Calculated properties

[r2SCAN shifted to the HSE06 gap with spin–orbit coupling] Fr4CdBi2 (space group R-3m): refractive index at 589 nm (across c) = 2.77, refractive index at 589 nm (along c) = 3.90